Calculated properties

ZrHfC2 (P4/mmm) was studied in SCAN, where its theoretical bandgap energy equals 0.00 eV.

LiBSiO4 (I-4) was studied in HSE06@PBE, where its theoretical bandgap energy equals 8.48 eV.